Computed values

sublimation reaction 2 HgI$_{2}$(s) → Hg$_{2}$I$_{4}$(g), layered P42/nmc structure, 8 f.u. per primitive cell; rev-vdW-DF2 (remark: this method missed its lab check on differences between like compounds); change in zero-point energy on sublimation: -1.3 kJ/mol
the sublimation 2 Ho(O2CtBu)3(s) → Ho2C30H54O12(g), chain structure, space group P63/m, an ordered model of a disordered crystal; rev-vdW-DF2 (remark: this method missed its lab check on differences between like compounds; the volume may be wrong, to judge by measurements); change in zero-point energy on sublimation: -5.7 kJ/mol
the sublimation CdBr2(s) → CdBr2(g), layered structure, space group P63mc, 2 formula units per primitive cell; rev-vdW-DF2 (remark: this method missed its lab check on differences between like compounds); change in zero-point energy on sublimation: -1.5 kJ/mol
solid Ru(C11H17)(C7H5F6) (C11H17 has SMILES CCc1c(C)c(C)[c-](C)c1C, C7H5F6 has SMILES C=C(C=C([CH2-])C(F)(F)F)C(F)(F)F), crystallizing as discrete molecules in P21, with Z = 2 for the primitive cell; rev-vdW-DF2 (remark: this method missed its lab check on differences between like compounds); change in zero-point energy on sublimation: -2.1 kJ/mol